Computed values

Task: estimate the DFT-LDA result for C14 Laves phase URe₂.
Answer: DOS near E_F (about ±0.4 eV) 1.756 states/eV per atom

Task: estimate the BLYP result for an Ag-on-Rh substitution (site 1 of 2) in La₈Rh₅Co in I4̄ (substituted fraction x = 1/10).
Answer: DOS near E_F (about ±0.4 eV) 0.655 states/eV per atom

Task: estimate the HSE result for SnSi₅CGe₅ in Cm.
Answer: DOS near E_F (about ±0.4 eV) 0.061 states/eV per atom

Task: estimate the r²SCAN result for Sc2Fe3Ir in R-3m.
Answer: DOS near E_F (about ±0.4 eV) 0.487 states/eV per atom, electron spin polarization in an energy window around E_F -16.28 % and largest atomic spin magnetic moment 2.746 Bohr magnetons

Task: estimate the GGA-PBEsol result for a (010)-oriented surface of Lu₂Pt in Pnma (4.6 Å thick film).
Answer: DOS near E_F (about ±0.4 eV) 0.648 states/eV per atom

Q: What does vdW-DF3-opt2 give for I substituting for S (6-fold site) in Nb6SnS8 in P-3 (1 in 16)?
A: The DOS near E_F (about ±0.4 eV) is 0.346 states/eV per atom.

Q: What does HSE give for the neutral La self-interstitial in La₂Co₂Si in R3̄m (supercell size: 35 atoms)?
A: The DOS near E_F (about ±0.4 eV) is 0.695 states/eV per atom.

Task: estimate the r²SCAN result for MoNi₆Zn in P4/mmm.
Answer: DOS near E_F (about ±0.4 eV) 0.648 states/eV per atom